Calculated properties

Q: What does r²SCAN+rVV10 give for Sr6Bi2AsP (space group P21/c)?
A: The Pugh's ratio B/G is 1.96, the longitudinal wave velocity is 3.49 km/s, the shear sound velocity is 1.92 km/s, the Debye-averaged speed of sound is 2.14 km/s, the T_Debye is 191 K and the lower limit of lattice thermal conductivity is 0.36 W/(m K).

Task: estimate the r2SCAN result for triclinic Fe5Ni4Cu (space group P-1, #2).
Answer: density of states at the Fermi energy 0.65 per eV per atom

Q: What does r2SCAN give for PaFeAsN (space group P4/nmm)?
A: The ΔH_f is -1.3 eV/atom.

Task: estimate the r2SCAN result for Th(SeO3)2 (space group P21/c).
Answer: d_NN(Se–O) 1.68 angstrom and d_NN(Th–O) 2.33 angstrom